{"formula": "half-Heusler MgAuSn", "xc": "MS0", "ΔHf [eV atom⁻¹]": -0.6}
{"formula": "V3Te", "sg": "Pm-3m, cubic", "xc": "HSE06", "remark": "doubtful: it includes the strain energy of another functional's geometry", "ΔHf [eV atom⁻¹]": -0.1}
{"formula": "NaGeP", "sg": "P63mc", "xc": "PET-OMat-S (machine-learned potential)", "ΔHf [eV atom⁻¹]": -0.3}
{"formula": "Cd4Hg2STe5", "sg": "P3m1, trigonal", "xc": "r²SCAN+D3(BJ)-ATM", "ΔHf [eV atom⁻¹]": -0.4}
{"formula": "VFePt2", "sg": "P4/mmm", "xc": "WC", "remark": "doubtful: it includes the strain energy of another functional's geometry", "ΔHf [eV atom⁻¹]": -0.4}
{"formula": "ZrPt8", "sg": "I4/mmm", "xc": "r²SCAN+SOC", "ΔHf [eV atom⁻¹]": -0.5}
{"formula": "Na2LiP", "sg": "P63/mmc", "xc": "vdW-DF3-opt1", "ΔHf [eV atom⁻¹]": -0.5}
{"formula": "Sc4GeSe2S", "sg": "P2/m, monoclinic", "xc": "MACE-MPA-0 (machine-learned potential)", "ΔHf [eV atom⁻¹]": -1.5}
{"formula": "TaTi3CN", "sg": "Imm2, orthorhombic", "xc": "r²SCAN+SOC", "ΔHf [eV atom⁻¹]": -1.0}
{"formula": "ordered Sn0.25Si0.25Ge0.5", "sg": "Pmc21, orthorhombic", "xc": "MACE-MPA-0 (machine-learned potential)", "ΔHf [eV atom⁻¹]": 0.1}
{"formula": "ordered Rb0.5Na0.5CuSe", "sg": "P-3m1, trigonal", "xc": "LAK", "remark": "doubtful: it includes the strain energy of another functional's geometry", "ΔHf [eV atom⁻¹]": -0.8}
{"formula": "Mg3Hf3Cu3ZnIn2", "sg": "Imm2", "xc": "PET-MAD-S 1.6 (machine-learned potential)", "ΔHf [eV atom⁻¹]": -0.1}